{"formula": "cassiterite (SnO2)", "case": "In-Sb pair (In_Sn–Sb_Sn), charge +1, spin 1/2, about Cs symmetry, nucleus: Sn with 6 O at 2.07 to 2.08 Å, 3.7 Å from the atom with the most spin", "xc": "DD-PBE0 on HSE06 geometries", "remark": "the isotropic part lacks core polarization", "isotropic component of the tin-119 hyperfine tensor [MHz]": 12.0, "anisotropic ¹¹⁹Sn hyperfine coupling constant b (A∥ = a + 2b) [MHz]": -0.45}